- Cd2ZnSeTe2(100) surface [Cmc21, orthorhombic], 6.6 Å film: DFT (r2SCAN) ionization energy 5.77 eV
- Mg2MnGaN4(010) surface [Pmn21, orthorhombic], 11.4 Å film: hybrid DFT (HSE06) ionization energy 4.47 eV